Relaxed structures from a DFT study of Te on C's site in B4C (Cm)

They can include metastable forms and reference structures, such as a clean host or a free molecule. Learned potentials proposed many of the starting structures, and made any amorphous part.

A periodic cell (B252C62Te, charge -2), relaxed in r2SCAN with forces of up to 0.11 eV/Å left:
315
Lattice="1.4589 0 13.2618 -10.6971 -8.391 -4.4211 10.6971 -8.391 4.4211" pbc="T T T"
B -8.295 -9.295 -3.133
B -8.295 -7.487 -3.133
B -5.376 -9.762 -2.167
B -5.376 -7.02 -2.166
B -4.504 -11.182 -1.653
B -8.872 -8.391 -1.694
B -4.504 -5.6 -1.653
B -6.297 -11.188 -1.546
B -6.297 -5.594 -1.546
C -5.254 -8.391 -1.332
B -2.215 -11.186 -0.869
B -6.602 -8.391 -0.867
B -2.215 -5.596 -0.869
C -3.554 -11.176 -0.364
C -7.95 -8.391 -0.379
C -3.553 -5.606 -0.364
C -2.646 -13.963 -0.051
C -2.645 -2.818 -0.051
B -0.007 -11.18 0.002
B -4.377 -8.391 -0.016
C -2.642 -8.391 -0.036
B -0.007 -5.602 0.002
B 0.908 -15.333 0.434
B 0.908 -1.449 0.434
B 0.866 -12.618 0.52
B -3.505 -12.533 0.499
B -3.503 -9.825 0.508
B -7.891 -9.749 0.503
B 0.875 -9.749 0.521
B -7.891 -7.033 0.503
B -3.503 -6.957 0.508
B 0.875 -7.034 0.521
B -3.505 -4.249 0.5
B 0.866 -4.163 0.519
B -0.541 -15.849 1.27
B -1.999 -14.865 1.297
B -1.999 -13.067 1.325
B 2.383 -12.091 1.334
B -6.375 -10.28 1.32
B 2.382 -10.288 1.336
B -1.997 -9.29 1.334
B -1.997 -7.492 1.334
B -6.375 -6.501 1.32
B 2.383 -6.494 1.336
B 2.383 -4.691 1.334
B -1.998 -3.714 1.325
B -1.998 -1.916 1.297
B -0.54 -0.933 1.269
B -0.576 -12.087 1.428
B -0.57 -10.271 1.43
B -4.948 -9.299 1.413
B -4.948 -7.483 1.413
B -0.57 -6.511 1.43
B -0.576 -4.695 1.429
B 0.964 -15.343 2.183
B 5.328 -12.566 2.236
B 5.322 -9.818 2.245
B 5.322 -6.964 2.245
B 5.328 -4.216 2.236
B 0.964 -1.438 2.183
B 0.94 -12.612 2.269
B -3.437 -12.548 2.252
B -7.807 -9.765 2.255
B -3.436 -9.811 2.259
B 0.951 -9.763 2.269
B -7.807 -7.016 2.254
B -3.436 -6.971 2.258
B 0.951 -7.019 2.269
B -3.437 -4.233 2.253
B 0.94 -4.17 2.269
B -2.561 -13.958 2.772
B 1.824 -11.188 2.784
B -2.559 -8.391 2.777
B 6.198 -8.391 2.76
B 1.824 -5.593 2.784
B -2.561 -2.824 2.771
B 0.024 -11.178 2.902
B -4.357 -8.391 2.882
B 4.404 -8.391 2.885
B 0.023 -5.604 2.902
C 1.052 -14.007 3.075
C -3.304 -11.177 3.094
C 5.451 -11.199 3.07
C -7.703 -8.391 3.083
C 1.086 -8.391 3.102
C -3.304 -5.605 3.094
C 5.45 -5.583 3.07
C 1.052 -2.774 3.075
B 8.484 -8.391 3.525
B -0.27 -13.931 3.621
B -4.649 -11.191 3.566
B 4.112 -11.185 3.554
B -9.056 -8.39 3.557
B -0.259 -8.391 3.568
B -4.649 -5.591 3.566
B 4.112 -5.597 3.554
B -0.27 -2.848 3.622
C -1.621 -13.847 4.073
C -5.993 -11.178 4.056
C 2.777 -11.184 4.072
C -1.602 -8.391 4.06
C 7.152 -8.391 4.054
C -5.993 -5.604 4.056
C 2.777 -5.597 4.072
C -1.622 -2.933 4.074
B 1.936 -13.996 4.404
C 3.674 -13.987 4.37
B 6.317 -11.209 4.39
B -2.437 -11.146 4.422
C -0.693 -11.145 4.398
B -6.823 -8.391 4.397
C -5.08 -8.391 4.369
B 1.964 -8.391 4.422
C 3.693 -8.391 4.386
B -2.437 -5.636 4.422
C -0.693 -5.636 4.398
B 6.316 -5.573 4.39
B 1.935 -2.786 4.404
C 3.674 -2.795 4.371
B 2.816 -12.553 4.925
B -1.562 -12.539 4.948
B -5.935 -9.821 4.917
B 2.838 -9.824 4.945
B 7.19 -9.773 4.902
B -1.545 -9.728 4.941
B -1.546 -7.054 4.941
B -5.935 -6.961 4.917
B 2.838 -6.958 4.944
B 7.19 -7.009 4.902
B -1.562 -4.242 4.947
B 2.816 -4.229 4.925
B 4.326 -13.095 5.739
B -4.423 -9.284 5.74
B -4.424 -7.497 5.74
B 4.326 -3.687 5.739
B 0.003 -15.904 5.808
B 1.373 -13.072 5.837
B -0.048 -12.063 5.761
B 5.747 -12.114 5.825
B -0.033 -10.263 5.767
B 5.747 -10.306 5.818
B -7.379 -9.304 5.83
B 4.357 -9.292 5.755
B -7.379 -7.479 5.83
B 4.357 -7.49 5.755
B -0.033 -6.518 5.766
B 5.747 -6.476 5.819
B -0.049 -4.718 5.761
B 5.747 -4.668 5.825
B 1.373 -3.71 5.837
B 0.003 -0.877 5.809
B 1.378 -14.894 5.867
B -3.011 -12.049 5.871
B -2.991 -10.245 5.851
B 1.404 -9.292 5.86
B 1.404 -7.49 5.86
B -2.991 -6.537 5.851
B -3.011 -4.733 5.871
B 1.378 -1.889 5.867
B 7.228 -9.778 6.634
B 7.228 -7.004 6.634
B -1.48 -12.588 6.71
B 2.897 -12.562 6.673
B -5.856 -9.805 6.664
B 2.932 -9.804 6.697
B -1.474 -9.747 6.692
B -5.856 -6.976 6.664
B -1.474 -7.035 6.692
B 2.931 -6.978 6.697
B -1.48 -4.193 6.71
B 2.897 -4.22 6.674
B 10.773 -8.391 7.018
B 3.764 -13.99 7.187
B -0.602 -11.168 7.208
B -4.981 -8.391 7.182
B 3.88 -8.391 7.229
B -0.603 -5.614 7.208
B 3.764 -2.792 7.187
B 1.972 -13.974 7.313
B -2.396 -11.166 7.322
B 6.339 -11.2 7.306
B -6.765 -8.391 7.277
B 2.024 -8.391 7.334
C 7.3 -8.391 7.344
B -2.396 -5.616 7.322
B 6.339 -5.583 7.306
B 1.972 -2.808 7.313
C -5.723 -11.15 7.513
C 3.03 -11.192 7.504
C -1.339 -8.391 7.53
C -5.723 -5.632 7.513
C 3.03 -5.59 7.504
C -1.298 -13.91 7.563
C -1.298 -2.871 7.563
B 1.688 -11.184 7.984
B -2.689 -8.391 7.984
B 1.688 -5.598 7.984
Te 9.151 -8.39 8.333
C 0.352 -11.174 8.496
C -4.034 -8.391 8.474
C 4.823 -8.391 8.531
C 0.352 -5.607 8.496
B 6.376 -8.391 8.568
B -9.203 -8.391 8.725
C -7.481 -8.391 8.743
C 1.247 -13.971 8.811
B -4.838 -11.191 8.82
C -3.112 -11.183 8.803
B 3.887 -11.195 8.835
C 5.612 -11.22 8.819
B -0.468 -8.391 8.841
C 1.27 -8.391 8.818
B -4.838 -5.591 8.82
C -3.112 -5.599 8.803
B 3.887 -5.587 8.835
C 5.612 -5.563 8.819
C 1.247 -2.811 8.812
B -0.497 -13.934 8.857
B -0.496 -2.847 8.857
B -3.945 -12.651 9.314
B -3.978 -9.75 9.345
B -3.978 -7.032 9.345
B -3.945 -4.132 9.314
B 0.382 -15.4 9.358
B 4.736 -12.653 9.358
B 0.394 -12.531 9.367
B 0.401 -9.823 9.363
B 4.747 -9.75 9.372
B 0.401 -6.959 9.362
B 4.748 -7.032 9.372
B 0.395 -4.251 9.367
B 4.736 -4.129 9.358
B 0.383 -1.383 9.358
B 9.102 -10.086 9.519
B 9.105 -6.694 9.519
B 7.174 -8.391 10.054
B 1.894 -14.872 10.172
B 1.886 -13.079 10.17
B 6.214 -12.192 10.208
B -2.471 -12.079 10.165
B 6.221 -10.452 10.231
B -5.419 -10.282 10.244
B -2.475 -10.28 10.172
B 1.904 -9.292 10.184
B 1.904 -7.489 10.184
B -5.419 -6.5 10.244
B -2.474 -6.502 10.173
B 6.222 -6.33 10.231
B -2.471 -4.702 10.165
B 6.215 -4.589 10.208
B 1.886 -3.704 10.169
B 1.894 -1.91 10.172
B -1.064 -14.873 10.259
B -1.053 -13.053 10.276
B 3.293 -12.112 10.263
B 3.309 -10.297 10.269
B -1.047 -9.298 10.269
B -1.047 -7.484 10.269
B 3.309 -6.486 10.269
B 3.293 -4.671 10.263
B -1.052 -3.729 10.277
B -1.064 -1.909 10.259
B 7.744 -9.842 10.631
B 7.745 -6.94 10.63
B 0.454 -15.39 11.087
B 4.773 -12.651 11.115
B 0.464 -12.55 11.109
B 0.467 -9.81 11.112
B 4.82 -9.803 11.116
B 0.467 -6.971 11.111
B 4.821 -6.979 11.116
B 0.464 -4.231 11.11
B 4.773 -4.131 11.115
B 0.454 -1.391 11.087
B 9.404 -9.941 11.172
B 9.404 -6.84 11.172
B 1.333 -13.971 11.613
B 1.345 -8.391 11.63
B 10.082 -8.391 11.648
B 1.333 -2.811 11.613
B -0.462 -13.97 11.73
B 5.637 -11.255 11.683
B 3.88 -11.21 11.748
B -0.453 -8.391 11.739
B 8.188 -8.392 11.699
B 3.879 -5.572 11.748
B 5.637 -5.527 11.683
B -0.462 -2.812 11.73
C 0.593 -11.181 11.941
C 4.979 -8.391 11.914
C 0.594 -5.601 11.941
B 7.938 -10.889 12.008
B 7.937 -5.894 12.008
B 3.63 -13.964 12.376
B 3.64 -8.391 12.395
B 3.63 -2.818 12.377
C 2.294 -13.953 12.884
C 6.699 -11.195 12.865
C 2.301 -8.391 12.916
C 6.698 -5.588 12.866
C 2.294 -2.829 12.884
C 11.022 -8.391 12.958
C 3.173 -11.189 13.237
C 7.555 -8.391 13.228
C 3.174 -5.593 13.237
B 5.834 -8.391 13.255
B 6.7 -9.852 13.75
B 6.7 -6.931 13.75
B 8.213 -9.298 14.579
B 8.213 -7.484 14.579
B 5.281 -13.071 14.658
B 5.265 -9.303 14.677
B 5.265 -7.48 14.677
B 5.281 -3.712 14.658
C 11.283 -8.391 16.294

A periodic cell (B252C62Te, charge -1, atomic moments summing to 0.7 μB), relaxed in r2SCAN:
315
Lattice="1.4589 0 13.2618 -10.6971 -8.391 -4.4211 10.6971 -8.391 4.4211" pbc="T T T"
B -8.244 -9.304 -3.176
B -8.246 -7.491 -3.181
B -5.369 -9.765 -2.161
B -5.372 -7.016 -2.161
B -8.773 -8.393 -1.759
B -4.498 -11.186 -1.638
B -4.5 -5.596 -1.637
B -6.299 -11.184 -1.532
B -6.298 -5.595 -1.536
C -5.25 -8.39 -1.332
B -2.211 -11.191 -0.851
B -2.212 -5.589 -0.853
B -6.586 -8.395 -0.832
C -7.94 -8.389 -0.36
C -3.551 -11.182 -0.349
C -3.549 -5.59 -0.347
C -2.637 -13.974 -0.029
B -0.002 -11.184 0.003
B -4.371 -8.387 -0.012
C -2.639 -8.392 -0.034
B -0.003 -5.601 0.008
C -2.635 -2.804 -0.023
B 0.936 -15.338 0.422
B 0.939 -1.456 0.419
B 0.873 -12.622 0.523
B -3.501 -12.541 0.517
B -7.903 -9.756 0.527
B -3.503 -9.824 0.516
B 0.868 -9.751 0.532
B -7.851 -7.01 0.526
B -3.489 -6.954 0.511
B 0.867 -7.032 0.536
B -3.497 -4.233 0.525
B 0.874 -4.164 0.523
B -0.512 -15.855 1.303
B -1.971 -14.874 1.333
B -1.989 -13.073 1.339
B 2.376 -12.091 1.345
B -6.376 -10.282 1.332
B -1.994 -9.291 1.337
B -1.988 -7.492 1.337
B -6.322 -6.463 1.323
B 2.381 -4.691 1.347
B -1.987 -3.7 1.348
B -1.974 -1.902 1.324
B -0.516 -0.948 1.292
B -0.57 -12.094 1.432
B -0.574 -10.281 1.435
B 2.373 -10.288 1.354
B -4.948 -9.292 1.418
B -4.928 -7.47 1.414
B -0.571 -6.503 1.441
B 2.375 -6.493 1.356
B -0.57 -4.687 1.434
B 1.047 -15.33 2.14
B 1.042 -1.463 2.149
B -3.434 -12.551 2.263
B 0.937 -12.625 2.278
B 5.323 -12.564 2.267
B -3.434 -9.807 2.264
B 0.938 -9.771 2.28
B 5.308 -9.815 2.294
B -7.795 -9.75 2.278
B -7.683 -7.001 2.276
B -3.42 -6.965 2.261
B 0.943 -7.015 2.284
B 5.315 -6.969 2.289
B -3.423 -4.212 2.275
B 0.939 -4.168 2.276
B 5.325 -4.219 2.266
B -2.549 -13.955 2.784
B 1.813 -11.195 2.791
B -2.556 -8.389 2.782
B 6.192 -8.393 2.806
B 1.82 -5.59 2.796
B -2.542 -2.789 2.793
B 0.016 -11.199 2.904
B -4.356 -8.384 2.886
B 4.393 -8.39 2.923
B 0.024 -5.588 2.909
C 1.031 -14.002 3.071
C -3.301 -11.177 3.093
C 5.451 -11.197 3.107
C -7.735 -8.368 3.079
C 1.077 -8.392 3.106
C -3.284 -5.593 3.089
C 5.454 -5.587 3.1
C 1.054 -2.771 3.083
B -9.245 -8.284 3.187
B 8.496 -8.387 3.548
B -4.64 -11.19 3.574
B 4.108 -11.188 3.583
B -0.268 -8.395 3.574
B -4.618 -5.586 3.581
B 4.113 -5.597 3.578
B -0.285 -2.761 3.603
B -0.296 -14.202 3.708
C -1.697 -13.908 4.124
C -5.977 -11.195 4.077
C 2.767 -11.178 4.078
C -1.608 -8.386 4.073
C 7.164 -8.386 4.079
C -5.952 -5.581 4.084
C 2.774 -5.601 4.081
C -1.624 -2.798 4.115
B 1.928 -13.984 4.409
C 3.677 -13.977 4.375
B -2.442 -11.16 4.424
C -0.701 -11.179 4.397
B 6.332 -11.187 4.419
B -6.878 -8.393 4.389
C -5.094 -8.388 4.365
B 1.948 -8.39 4.427
C 3.681 -8.388 4.41
B -2.427 -5.596 4.419
C -0.694 -5.597 4.4
B 6.326 -5.586 4.418
B 1.926 -2.803 4.425
C 3.664 -2.795 4.385
B -1.576 -12.575 4.939
B 2.825 -12.544 4.931
B -5.939 -9.815 4.915
B -1.558 -9.741 4.942
B 7.208 -9.748 4.941
B -5.941 -6.965 4.916
B -1.557 -7.033 4.941
B 7.206 -7.022 4.942
B 2.825 -4.241 4.94
B 2.822 -9.824 4.951
B 2.823 -6.956 4.952
B -1.553 -4.17 4.953
B 4.349 -13.06 5.744
B -4.424 -9.281 5.735
B -4.426 -7.493 5.735
B -0.05 -12.079 5.766
B 5.763 -12.084 5.844
B -0.047 -10.28 5.762
B 5.763 -10.277 5.848
B -7.383 -9.307 5.829
B 4.337 -9.288 5.773
B -7.383 -7.479 5.831
B 4.336 -7.487 5.774
B -3.003 -6.508 5.844
B -0.048 -6.502 5.765
B 5.758 -6.493 5.848
B -0.045 -4.705 5.772
B 5.754 -4.677 5.843
B 4.332 -3.695 5.754
B 1.39 -13.062 5.853
B -3.009 -12.075 5.865
B -3.004 -10.26 5.852
B 1.378 -9.297 5.857
B 1.378 -7.482 5.858
B -3.003 -4.69 5.858
B 1.394 -3.743 5.859
B 1.377 -1.968 5.923
B 1.48 -14.849 5.955
B -0.052 -1.072 6.043
B 0.407 -16.071 6.402
B -1.485 -12.596 6.694
B 2.916 -12.544 6.689
B -5.848 -9.812 6.658
B -1.483 -9.756 6.69
B 2.897 -9.807 6.698
B 7.279 -9.759 6.688
B -5.851 -6.971 6.661
B -1.486 -7.022 6.69
B 2.896 -6.97 6.7
B 7.278 -7.005 6.687
B -1.486 -4.186 6.701
B 2.91 -4.231 6.692
B 10.902 -8.432 6.949
B 3.831 -13.957 7.196
B -0.609 -11.177 7.208
B -4.975 -8.391 7.18
B 3.772 -8.389 7.223
B -0.61 -5.606 7.211
B 3.778 -2.796 7.205
B 2.046 -13.951 7.344
B -2.401 -11.179 7.322
B 6.352 -11.179 7.324
B -6.759 -8.395 7.264
B 1.973 -8.389 7.327
B -2.404 -5.602 7.319
B 6.344 -5.592 7.318
B 1.995 -2.82 7.342
C -1.357 -13.967 7.526
C -5.703 -11.175 7.501
C 3.026 -11.178 7.52
C -1.345 -8.388 7.52
C 7.34 -8.385 7.489
C -5.708 -5.607 7.503
C 3.022 -5.598 7.523
C -1.39 -2.852 7.57
B 1.68 -11.191 7.988
B -2.693 -8.395 7.975
B 1.677 -5.593 7.995
B 6.037 -8.389 8.056
C 0.342 -11.185 8.497
C -4.031 -8.392 8.48
C 4.688 -8.39 8.538
C 0.338 -5.602 8.502
B -9.193 -8.396 8.744
C -7.455 -8.398 8.725
B -0.481 -13.982 8.84
C 1.265 -13.988 8.815
B -4.838 -11.194 8.822
C -3.114 -11.192 8.81
B 3.884 -11.186 8.847
C 5.618 -11.182 8.826
B -0.483 -8.392 8.841
C 1.249 -8.392 8.82
Te 10.296 -8.025 8.837
B -4.841 -5.591 8.823
C -3.116 -5.593 8.809
B 3.88 -5.595 8.849
C 5.612 -5.599 8.827
C 1.246 -2.81 8.823
B 8.024 -8.375 8.928
B -0.489 -2.816 8.863
B -3.967 -9.755 9.347
B -3.969 -7.03 9.347
B 0.383 -15.438 9.374
B -3.979 -12.634 9.358
B 4.765 -12.62 9.368
B 0.389 -12.549 9.359
B 0.39 -9.828 9.364
B 4.738 -9.753 9.385
B 0.386 -6.958 9.366
B 4.719 -7.031 9.389
B -3.987 -4.154 9.363
B 0.382 -4.246 9.373
B 4.757 -4.16 9.367
B 0.392 -1.375 9.389
B 9.018 -9.883 9.474
B 8.696 -6.765 9.499
B 1.894 -14.883 10.176
B 1.891 -13.085 10.177
B -2.473 -12.089 10.178
B 6.264 -12.092 10.201
B -5.399 -10.287 10.237
B -2.471 -10.289 10.179
B 6.23 -10.307 10.215
B 1.893 -9.292 10.189
B 1.887 -7.489 10.189
B -5.402 -6.5 10.236
B -2.473 -6.496 10.18
B 6.195 -6.495 10.225
B -2.476 -4.697 10.181
B 6.261 -4.692 10.196
B 1.888 -3.706 10.181
B 1.895 -1.913 10.181
B -1.061 -14.884 10.272
B -1.052 -13.071 10.273
B 3.311 -12.105 10.273
B 3.303 -10.29 10.283
B -1.054 -9.302 10.271
B 7.596 -9.314 10.334
B -1.055 -7.485 10.273
B 3.29 -6.489 10.287
B 3.306 -4.68 10.277
B -1.055 -3.721 10.291
B -1.061 -1.909 10.288
B 7.509 -7.538 10.359
B 0.456 -15.397 11.102
B 0.461 -12.557 11.109
B 4.825 -12.617 11.115
B 0.459 -9.815 11.114
B 4.809 -9.771 11.132
B 0.456 -6.973 11.116
B 4.785 -7.009 11.141
B 9.264 -6.967 11.12
B 0.46 -4.233 11.121
B 4.827 -4.167 11.114
B 0.458 -1.399 11.112
B 9.129 -9.845 11.204
B 1.335 -13.976 11.617
B 5.683 -11.195 11.649
B 1.33 -8.392 11.633
B 1.337 -2.816 11.623
B -0.459 -13.978 11.742
B -0.461 -8.394 11.74
B 5.685 -5.59 11.651
B 3.896 -11.196 11.753
B 8.203 -8.396 11.809
B 9.941 -8.44 11.838
B 3.892 -5.583 11.759
B -0.455 -2.81 11.754
C 0.592 -11.186 11.94
C 0.593 -5.606 11.947
C 4.942 -8.393 11.96
B 3.64 -13.96 12.368
B 3.603 -8.396 12.435
B 7.999 -5.636 12.416
B 3.646 -2.826 12.364
B 7.968 -11.181 12.451
C 2.306 -13.955 12.879
C 6.625 -11.178 12.94
C 2.265 -8.389 12.932
C 6.655 -5.609 12.927
C 2.313 -2.838 12.879
C 11.003 -8.424 13.027
C 3.187 -11.184 13.244
C 3.183 -5.595 13.249
B 5.806 -8.39 13.29
C 7.526 -8.399 13.278
B 6.681 -9.825 13.813
B 6.69 -6.96 13.808
B 8.204 -9.301 14.627
B 8.206 -7.494 14.622
B 5.266 -13.078 14.681
B 5.245 -9.297 14.719
B 5.251 -7.48 14.719
B 5.272 -3.707 14.68
C 11.292 -8.396 16.316

A periodic cell (B252C62Te, charge +1, atomic moments summing to 0.6 μB), relaxed in r2SCAN with forces of up to 0.38 eV/Å left:
315
Lattice="1.4589 0 13.2618 -10.6971 -8.391 -4.4211 10.6971 -8.391 4.4211" pbc="T T T"
B -8.227 -9.286 -3.216
B -8.224 -7.471 -3.215
B -5.37 -9.764 -2.168
B -5.368 -7.016 -2.164
B -8.749 -8.378 -1.798
B -4.503 -11.185 -1.641
B -4.498 -5.595 -1.636
B -6.305 -11.179 -1.54
B -6.298 -5.601 -1.537
C -5.254 -8.391 -1.337
B -2.216 -11.181 -0.858
B -2.21 -5.599 -0.851
B -6.591 -8.395 -0.843
C -3.554 -11.188 -0.351
C -7.953 -8.392 -0.381
C -3.549 -5.593 -0.347
C -2.641 -13.978 -0.035
B -4.376 -8.391 -0.017
C -2.645 -8.391 -0.038
C -2.631 -2.801 -0.024
B 0.872 -12.614 0.506
B -3.502 -12.544 0.515
B -7.912 -9.757 0.512
B -3.505 -9.827 0.51
B 0.866 -9.748 0.525
B -7.903 -7.032 0.509
B -3.503 -6.955 0.511
B 0.869 -7.03 0.527
B -3.496 -4.236 0.521
B 0.874 -4.161 0.512
B -0.504 -15.814 1.236
B -0.495 -0.926 1.25
B -1.971 -14.875 1.308
B -1.99 -13.077 1.334
B 2.382 -12.09 1.335
B -6.381 -10.285 1.322
B 2.375 -10.287 1.346
B -1.997 -9.291 1.331
B -1.995 -7.49 1.332
B -6.377 -6.501 1.324
B 2.375 -6.489 1.348
B 2.377 -4.686 1.339
B -1.981 -3.703 1.344
B -1.962 -1.897 1.329
B -0.572 -12.093 1.422
B -0.576 -10.278 1.429
B -4.951 -9.301 1.413
B -4.949 -7.485 1.414
B -0.574 -6.5 1.43
B -0.568 -4.686 1.426
B 1.073 -15.295 2.096
B 1.074 -1.448 2.097
B -3.425 -12.561 2.265
B 0.937 -12.608 2.26
B 5.323 -12.564 2.27
B -7.802 -9.777 2.271
B -3.432 -9.814 2.257
B 0.942 -9.764 2.272
B 5.314 -9.812 2.291
B -7.806 -7.015 2.266
B -3.431 -6.97 2.258
B 0.941 -7.008 2.275
B 5.312 -6.965 2.289
B -3.422 -4.224 2.27
B 0.934 -4.154 2.267
B 5.319 -4.215 2.265
B 0.26 -16.726 2.41
B -2.543 -13.983 2.78
B 1.819 -11.191 2.785
B -2.556 -8.393 2.776
B 6.196 -8.389 2.803
B 1.815 -5.581 2.785
B -2.541 -2.808 2.797
B 0.022 -11.19 2.899
B -4.351 -8.393 2.88
B 4.397 -8.388 2.92
B 0.019 -5.58 2.901
C 1.029 -2.753 3.046
C 1.064 -14.016 3.057
C -3.291 -11.186 3.086
C 5.456 -11.194 3.103
C -7.697 -8.395 3.086
C 1.078 -8.388 3.097
C -3.293 -5.601 3.091
C 5.449 -5.584 3.101
B 8.499 -8.392 3.538
B -0.279 -13.966 3.556
B -4.633 -11.192 3.56
B 4.111 -11.187 3.572
B -9.025 -8.391 3.612
B -0.267 -8.386 3.565
B -4.635 -5.592 3.561
B 4.104 -5.593 3.57
B -0.319 -2.566 3.607
C -1.615 -13.965 4.097
C -5.971 -11.198 4.061
C 2.77 -11.187 4.072
C -1.607 -8.396 4.065
C 7.169 -8.393 4.077
C -5.975 -5.586 4.062
C 2.766 -5.597 4.074
C -1.664 -2.859 4.149
B 1.927 -13.987 4.406
C 3.663 -13.992 4.376
B -2.431 -11.179 4.411
C -0.695 -11.184 4.39
B 6.33 -11.19 4.42
B -6.801 -8.392 4.392
C -5.068 -8.393 4.361
B 1.947 -8.392 4.418
C 3.68 -8.392 4.402
B -2.437 -5.62 4.421
C -0.697 -5.602 4.395
B 6.323 -5.592 4.416
B 1.9 -2.793 4.398
C 3.652 -2.789 4.373
B -1.554 -12.597 4.943
B 2.819 -12.549 4.927
B -5.923 -9.83 4.911
B 2.82 -9.829 4.942
B 7.21 -9.751 4.944
B -1.553 -9.749 4.933
B -5.92 -6.955 4.91
B -1.555 -7.043 4.936
B 2.819 -6.955 4.942
B 7.204 -7.032 4.937
B -1.563 -4.213 4.948
B 2.808 -4.232 4.923
B 4.329 -13.086 5.747
B -4.413 -9.293 5.729
B -4.412 -7.5 5.729
B 4.324 -3.699 5.744
B 1.379 -13.059 5.843
B -3.002 -12.09 5.848
B -0.046 -12.08 5.761
B 5.758 -12.1 5.847
B -2.996 -10.274 5.839
B -0.045 -10.284 5.754
B -7.366 -9.306 5.818
B 1.377 -9.301 5.848
B 4.332 -9.294 5.766
B -7.364 -7.475 5.817
B 1.376 -7.486 5.85
B 4.331 -7.493 5.766
B -2.998 -6.524 5.846
B -0.047 -6.508 5.759
B 5.759 -6.503 5.85
B -0.051 -4.713 5.767
B 5.755 -4.684 5.843
B 1.374 -3.735 5.846
B 1.38 -14.854 5.897
B 5.761 -10.281 5.851
B -3.007 -4.711 5.861
B 1.384 -1.952 5.929
B -0.071 -15.739 5.976
B -0.048 -1.069 6.104
B -1.485 -12.599 6.69
B 2.901 -12.554 6.679
B -5.84 -9.816 6.653
B -1.48 -9.763 6.682
B 2.891 -9.815 6.69
B 7.283 -9.77 6.693
B -5.835 -6.968 6.652
B -1.483 -7.033 6.686
B 2.892 -6.972 6.69
B 7.285 -7.017 6.689
B -1.489 -4.201 6.699
B 2.903 -4.237 6.678
B 3.775 -13.981 7.195
B -0.606 -11.181 7.202
B -6.744 -8.388 7.246
B -4.964 -8.393 7.172
B 3.756 -8.394 7.212
B -0.608 -5.614 7.208
B 3.779 -2.81 7.195
B 1.986 -13.964 7.324
B -2.399 -11.183 7.313
B 6.352 -11.188 7.324
B 1.966 -8.393 7.32
B -2.401 -5.613 7.32
B 6.353 -5.596 7.32
B 1.995 -2.834 7.334
C -5.696 -11.178 7.492
C 3.022 -11.189 7.513
C -1.341 -8.399 7.513
C 7.337 -8.394 7.522
C -5.69 -5.609 7.494
C 3.024 -5.601 7.513
C -1.388 -13.948 7.554
C -1.4 -2.855 7.574
B 1.679 -11.179 7.99
B -2.686 -8.39 7.972
B 5.985 -8.394 7.966
B 1.679 -5.604 7.989
C 0.338 -11.18 8.492
C -4.026 -8.389 8.473
C 4.678 -8.394 8.524
C 0.341 -5.604 8.497
Te 10.216 -8.583 8.653
B -9.178 -8.381 8.702
C -7.441 -8.379 8.693
B -0.493 -13.968 8.848
C 1.241 -13.973 8.802
B -4.834 -11.191 8.814
C -3.112 -11.19 8.803
B 3.886 -11.19 8.838
C 5.621 -11.183 8.823
B -0.483 -8.393 8.837
C 1.248 -8.394 8.814
B -4.829 -5.589 8.816
C -3.109 -5.593 8.809
B 3.888 -5.596 8.836
C 5.624 -5.601 8.816
C 1.246 -2.813 8.808
B 8.065 -8.418 8.928
B -0.491 -2.817 8.855
B -3.962 -9.752 9.338
B -3.96 -7.028 9.342
B 0.383 -15.402 9.371
B -3.988 -12.625 9.361
B 4.762 -12.623 9.358
B 0.381 -12.536 9.355
B 0.386 -9.825 9.361
B 4.738 -9.755 9.378
B 0.391 -6.96 9.361
B 4.746 -7.03 9.374
B -3.985 -4.154 9.366
B 0.384 -4.248 9.362
B 4.765 -4.161 9.354
B 0.386 -1.378 9.37
B 9.014 -6.839 9.482
B 8.789 -10.056 9.552
B 1.9 -14.873 10.164
B 1.89 -13.077 10.159
B -2.477 -12.086 10.177
B 6.266 -12.095 10.194
B -5.395 -10.281 10.222
B -2.469 -10.287 10.175
B 6.211 -10.296 10.227
B 1.891 -9.293 10.182
B 1.895 -7.493 10.182
B -5.388 -6.493 10.224
B -2.467 -6.494 10.179
B 6.237 -6.484 10.205
B -2.474 -4.693 10.182
B 6.27 -4.692 10.185
B 1.893 -3.706 10.167
B 1.901 -1.909 10.167
B -1.063 -14.88 10.275
B -1.056 -13.065 10.278
B 3.31 -12.103 10.264
B 3.298 -10.29 10.276
B -1.054 -9.299 10.269
B -1.052 -7.483 10.268
B 7.634 -7.459 10.339
B 3.307 -6.496 10.275
B 3.316 -4.682 10.264
B -1.052 -3.715 10.285
B -1.061 -1.899 10.277
B 7.575 -9.29 10.401
B 0.459 -15.389 11.092
B 0.462 -12.551 11.103
B 4.828 -12.618 11.107
B 0.458 -9.811 11.11
B 4.795 -9.771 11.133
B 0.461 -6.97 11.109
B 4.813 -7.014 11.125
B 0.464 -4.229 11.11
B 4.834 -4.168 11.103
B 0.462 -1.389 11.094
B 9.11 -9.843 11.228
B 9.134 -6.948 11.199
B 1.34 -13.966 11.601
B 5.678 -11.196 11.648
B 1.333 -8.391 11.628
B 5.691 -5.59 11.639
B 1.343 -2.811 11.608
B -0.454 -13.975 11.74
B 3.89 -11.198 11.748
B -0.462 -8.39 11.737
B 10.058 -8.385 11.725
B 3.9 -5.587 11.745
B -0.451 -2.804 11.747
B 8.237 -8.384 11.833
C 0.588 -11.184 11.935
C 0.592 -5.598 11.937
C 4.949 -8.39 11.953
B 3.658 -13.939 12.347
B 3.606 -8.385 12.429
B 3.654 -2.837 12.357
B 7.964 -11.222 12.481
B 7.972 -5.57 12.461
C 2.32 -13.931 12.848
C 6.617 -11.176 12.939
C 2.269 -8.39 12.926
C 6.629 -5.602 12.934
C 2.318 -2.833 12.861
C 11.031 -8.387 12.975
C 3.181 -11.184 13.237
C 3.188 -5.596 13.237
B 1.453 -11.179 13.257
B 5.811 -8.39 13.283
C 7.535 -8.383 13.282
B 1.457 -5.598 13.26
B 2.419 -15.316 13.635
B 2.413 -1.443 13.645
B 6.684 -9.824 13.81
B 6.684 -6.953 13.808
B 8.206 -9.294 14.62
B 8.205 -7.484 14.621
B 5.27 -13.078 14.678
B 5.25 -9.297 14.716
B 5.249 -7.48 14.715
B 5.266 -3.701 14.675
C 11.292 -8.388 16.289
